Simulation summary

[HSE12s] BaZrCo2 [P4/mmm] (remark: doubtful): volume = 23.0 Å³/atom